Computed values

- wurtzite GaN [P6₃mc, no. 186], point defect Au_Ga, charge +1, spin 3/2, about C3v symmetry, nucleus: Ga with 4 N at 1.93 to 1.96 Å, 3.25 Å from the atom with the most spin, mean of 3 alike: DD-PBE0 on HSE06 geometries e²qQ/h for ⁶⁹Ga 12.9 MHz, net unpaired spin inside the atomic Voronoi polyhedron 0.003 electrons